wurtzite-structure (B4) CoO(0001) with 5.7 bridging OH per nm², standing in for the native oxide of cobalt, reaction HfCp(NMe2)3 → Hf(C5H5)(NMe2)2* + NMe2* (HfCp(NMe2)3 = (cyclopentadienyl)tris(dimethylamido)hafnium), supercell area of 1.40 nm²
functional: r²SCAN+rVV10
remark: not checked against measurements
reaction energy (from the separated reactants to the adsorbed products): -2.00 eV

hydroxylated m-ZrO2(-111) with 4.5 bridging OH/nm², reaction Ru(acac)2(CO)2 → RuC12H14O6* (in which its C bonds to the surface's O; Ru(acac)2(CO)2 = bis(acetylacetonato)dicarbonylruthenium), supercell area of 1.33 nm²
functional: optB88-vdW//r²SCAN+rVV10
remark: not checked against measurements
reaction energy (from the separated reactants to the adsorbed products): -1.37 eV

4H-SiC(0001), with one OH on each top Si atom, reaction Ru(PhEt)(Et-chd) → Ru(PhEt)* + Et-chd (with further changes of bonds; Ru(PhEt)(Et-chd) = (1-ethyl-1,4-cyclohexadiene)(ethylbenzene)ruthenium), 0.98 nm² cell
functional: ωB97M-V//r²SCAN+rVV10
remark: not checked against measurements; on the hexagonally stacked one of this polytype's two terraces
reaction energy (from the separated reactants to the separated products, with the surface annealed): 1.40 eV

HfO2 (amorphous, bare surface), reaction RuCp2 → Ru(C5H5)* + C5H5* (RuCp2 = bis(cyclopentadienyl)ruthenium), supercell area of 1.19 nm²
functional: r²SCAN+rVV10
remark: not checked against measurements; one patch of a glass that a learned potential made
reaction energy (from the separated reactants to the adsorbed products): -0.90 eV

dimerized (100) face of Si0.5Ge0.5 (2×1 reconstruction, every dimer atom singly H-terminated), reaction Ge-H* + RuCp2 → Ge-Ru(C5H5)* + CpH (RuCp2 = bis(cyclopentadienyl)ruthenium), supercell area of 1.22 nm²
functional: rev-vdW-DF2//r²SCAN+rVV10
remark: not checked against measurements; one random arrangement of the alloy
reaction energy (from the separated reactants to the adsorbed products): 1.03 eV
reaction energy (from the separated reactants to the separated products): 1.79 eV
desorption energy of the gaseous product: 0.76 eV

clean W(110), reaction Mo(cht)(CO)3 → C10H7MoO3* + H* (by C-H scission; Mo(cht)(CO)3 = tricarbonyl(cycloheptatriene)molybdenum) at a full inhibitor layer of butanal (bound by butanal → C4H7O* + ½ H2; 4.0 per nm²), less one molecule per cell,, supercell area of 1.48 nm²
functional: r²SCAN+rVV10
remark: not checked against measurements; no path to this product was searched; the inhibitors move aside, over an unknown barrier
reaction energy (from the separated reactants to the adsorbed products): -1.60 eV

clean Cu(110), reaction Ru(tmm)(CO)3 → C7H5O3Ru* + H* (by C-H scission; Ru(tmm)(CO)3 = tricarbonyl(trimethylenemethane)ruthenium), supercell area of 1.08 nm²
functional: optB88-vdW//r²SCAN+rVV10
remark: not checked against measurements
reaction energy (from the separated reactants to the adsorbed products): -1.30 eV

TiN(111) surface with a full O monolayer at bulk-continuation N sites, one in three O present as O-H, reaction O-H* + Ru(dmbd)(CO)3 → O-Ru(CO)3(dmbd·H)* (Ru(dmbd)(CO)3 = tricarbonyl(2,3-dimethylbutadiene)ruthenium), supercell area of 0.93 nm²
functional: rev-vdW-DF2//r²SCAN+rVV10
remark: not checked against measurements
reaction energy (from the separated reactants to the adsorbed products): -0.01 eV

amorphous MoO3 with 4.1 OH per nm² (a model of molybdenum's native oxide), carrying the product of Ru(dmbd)(CO)3 → Ru(dmbd)(CO)2* + CO, reaction Ru(dmbd)(CO)2* + H2 → RuH(dmbd)(CO)2* + H* (with that H on an atom that held the fragment), supercell area of 1.46 nm²
functional: r²SCAN+rVV10
remark: not checked against measurements; a structure isn't fully relaxed; its electronic state is in doubt; one patch of a glass that a learned potential made; the precursor's own reaction is doubtful; the reference surface relaxed to a lower form
reaction energy (from the separated reactants to the adsorbed products): -0.88 eV

clean Mo(110), reaction C6H17N2Si* → CH2* + C5H15N2Si* at a full inhibitor layer of bis(dimethylamino)dimethylsilane (bound by SiMe2(NMe2)2 → SiC6H17N2* + ½ H2; 2.0 per nm²), supercell area of 1.54 nm²
functional: optB88-vdW//r²SCAN+rVV10
remark: r2SCAN+rVV10 missed its lab check on layers' densities and losses; the products may lie far above their lowest places
reaction energy (to the adsorbed products): -0.18 eV

amorphous SiO2 with 4.1 OH per nm², carrying the product of O-H* + Ru(cymene)(chd) → O-Ru(cymene)(chd·H)*, reaction Ru(cymene)(chd·H)* + H2 → RuH(cymene)(chd·H)* + H* (with that H on an atom that held the fragment), 1.45 nm² cell
functional: rev-vdW-DF2//r²SCAN+rVV10
remark: not checked against measurements; a product has no bond to the surface, and might desorb; one patch of a glass that a learned potential made; other bonds change too; the precursor's own reaction is doubtful; the slab has a lower form
reaction energy (from the separated reactants to the adsorbed products): -0.60 eV

AlN(0001), with NH2 on three in four of the top Al atoms and NH3 on the rest, carrying the product of N-H* + Ru(acac)2(CO)2 → N-Ru(acac)(CO)2* + Hacac, reaction Ru(acac)(CO)2* + H2 → RuH(CO)2* + Hacac, supercell area of 1.00 nm²
functional: ωB97M-V//r²SCAN+rVV10
remark: not checked against measurements; the polar slab has an unscreened field; the precursor's own reaction is doubtful
reaction energy (from the separated reactants to the adsorbed products): -0.51 eV
reaction energy (from the separated reactants to the separated products): 0.34 eV
desorption energy of the gaseous product: 0.85 eV

clean Ru(0001), reaction CoCp2 → C10H9Co* + H* (by C-H scission; CoCp2 = bis(cyclopentadienyl)cobalt) at a full inhibitor layer of (dimethylamino)trimethylsilane (bound by SiMe3(NMe2) → SiC5H14N* + ½ H2; 1.9 per nm²), less one molecule per cell,, supercell area of 1.57 nm²
functional: optB88-vdW//r²SCAN+rVV10
remark: not checked against measurements
reaction energy (from the separated reactants to the adsorbed products): -1.83 eV

amorphous Al2O3 surface with an OH density of 7.2 nm⁻², reaction O-H* + SiHCl3 → O-SiHCl2* + HCl, supercell area of 1.11 nm²
functional: ωB97M-V//r²SCAN+rVV10
remark: not checked against measurements; one patch of a glass that a learned potential made; other bonds change too; the slab has a lower form
reaction energy (from the separated reactants to the adsorbed products): -1.51 eV

Si(100)-(2×1), with one H on each dimer atom, carrying the product of Mo(PhEt)2 → Mo(PhEt)* + PhEt (with further changes of bonds), reaction MoH2(PhEt)* + H2 → MoH3(PhEt·H)*, 1.18 nm² cell
functional: optB88-vdW//r²SCAN+rVV10
remark: not checked against measurements; the precursor's own reaction is doubtful
reaction energy (from the separated reactants to the adsorbed products): 0.44 eV

bare TaN(100) (cubic, distorted), reaction Mo(cht)(CO)3 → C10H7MoO3* + H* (by C-H scission, on the surface's metal atoms; Mo(cht)(CO)3 = tricarbonyl(cycloheptatriene)molybdenum), supercell area of 1.54 nm²
functional: optB88-vdW//r²SCAN+rVV10
remark: not checked against measurements; its electronic state is in doubt; the ideal slab's distortion is peculiar to this cell
reaction energy (from the separated reactants to the adsorbed products): -3.45 eV

clean Pt(111), reaction Ru(dmpd)2 → Ru(dmpd)* + dmpd* (Ru(dmpd)2 = bis(2,4-dimethylpentadienyl)ruthenium), supercell area of 1.07 nm²
functional: rev-vdW-DF2//r²SCAN+rVV10
remark: not checked against measurements; its electronic state is in doubt
reaction energy (from the separated reactants to the adsorbed products): -3.06 eV

model Ru native oxide: disordered RuO2 overlayer on Ru(0001), 3.8 OH per nm², reaction O-H* + MoO2Br2 → O-MoOBr2(OH)*, supercell area of 1.57 nm²
functional: RPBE//r²SCAN+rVV10
remark: not checked against measurements; its electronic state is in doubt; one patch of a glass that a learned potential made; other bonds change too
reaction energy (from the separated reactants to the adsorbed products): 1.24 eV

β-Si3N4(0001) with 6.0 OH and 6.0 NH per nm², carrying the product of O-H* + Ru(dmpd)2 → O-Ru(dmpd)* + Hdmpd, reaction Ru(dmpd)* + H2 → RuH* + Hdmpd, supercell area of 1.50 nm²
functional: rev-vdW-DF2//r²SCAN+rVV10
remark: not checked against measurements; the precursor's own reaction is doubtful; the slab has a lower form
reaction energy (from the separated reactants to the adsorbed products): -0.10 eV
reaction energy (from the separated reactants to the separated products): 2.93 eV
reaction energy (from the separated reactants to the separated products, with the surface annealed): 2.50 eV
desorption energy of the gaseous product: 3.03 eV

amorphous InGaZnO4 surface with an OH density of 6.9 nm⁻², reaction O-H* + Ru(dmbd)(CO)3 → O-Ru(CO)3(dmbd·H)* (Ru(dmbd)(CO)3 = tricarbonyl(2,3-dimethylbutadiene)ruthenium), supercell area of 1.16 nm²
functional: optB88-vdW//r²SCAN+rVV10
remark: not checked against measurements; one patch of a glass that a learned potential made; the slab has a lower form
reaction energy (from the separated reactants to the adsorbed products): 0.06 eV

hydroxylated (0001) face of hexagonal La2O3 at an areal OH density of 10.0 nm⁻², reaction MoCl5 → MoCl4* + Cl* at a full inhibitor layer of aniline (bound by aniline + OH* → C6H6N* + H2O; 3.3 per nm²), less one molecule per cell,, supercell area of 1.20 nm²
functional: HSE06-D3(BJ)//r²SCAN+rVV10
remark: not checked against measurements; a product has no bond to the surface, and might desorb; a surface atom is drawn up, over an unknown barrier; other bonds change too; the slab has a lower form; the surface has many forms, and lower ones may exist
reaction energy (from the separated reactants to the adsorbed products): -4.09 eV

bare WC(0001), ending in W, reaction RuCp2 → C10H9Ru* + H* (by C-H scission; RuCp2 = bis(cyclopentadienyl)ruthenium), 0.88 nm² cell
functional: rev-vdW-DF2//r²SCAN+rVV10
remark: not checked against measurements
reaction energy (from the separated reactants to the adsorbed products, with the surface annealed): -3.21 eV

NH2/OH/NH-terminated amorphous Si2N2O (1.7, 3.4 and 3.4 groups/nm², respectively), reaction O-H* + Hf(MeCp)2Me(OMe) → O-Hf(MeCp)2Me* + MeOH (Hf(MeCp)2Me(OMe) = methoxo(methyl)bis(methylcyclopentadienyl)hafnium), supercell area of 1.18 nm²
functional: ωB97M-V//r²SCAN+rVV10
remark: not checked against measurements; its edge-sharing tetrahedra may be unusually reactive; one patch of a glass that a learned potential made; the slab has a lower form
reaction energy (from the separated reactants to the adsorbed products): -0.92 eV
reaction energy (from the separated reactants to the separated products): -0.74 eV
desorption energy of the gaseous product: 0.18 eV